SOGGA predicts that a film with its surfaces parallel to the (110) planes of AgZnTe2 (~9 Å thick) has a work function of 5.2 eV.
TPSS predicts that a sheet of CdAt2 in P-3m1 (1 layer) has a conduction band minimum below the vacuum level of 3.7 eV.
HSE06@PBE gives rhombohedral KO3I (11-20) (thickness t = 9.2 Å) an ionization potential of 6.9 eV.
DFT (r2SCAN) predicts that the neutral point defect V_Pd (site 3 of 4) in tetragonal NbCr2Pd9 in P4/mmm (supercell of 48 atoms) has a mean outward relaxation of the nearest neighbours around the defect of -0.031 Å and a greatest distance moved by any host atom of 0.059 Å.